DFT results

- amorphous SiO₂ slab bearing 4.1 OH per square nanometer of surface, band of the O-H stretch of hydrogen-bonded OH bonded to Hf and Si (one mode per cell) at the reacting site before the step O-H* + O-HfBr3* → (O)2HfBr2* + HBr (earlier: HfBr4 binds at O-H and loses Br as HBr), slab model with a cell area of 1.5 nm²: PBEsol (remark: not checked against measurements; one small patch, and a learned potential made the glass) per-cell infrared absorption intensity for light polarized normal to the surface 52 km/mol